At the HSEsol level, the neutral point defect V_O (site 4 of 8) in ordered W0.75Mo0.25O2 (Cm, No. 8) (periodic cell with 36 atoms) shows a density of states N(E) averaged over approximately E_F ± 0.4 eV of 0.142 states/eV per atom.
At the HSE12s level, the point defect Hf_Nb in Ti3Ta4NbC4 (P3m1, No. 156) (1/4 substitution) shows a density of states N(E) averaged over approximately E_F ± 0.4 eV of 0.484 states/eV per atom.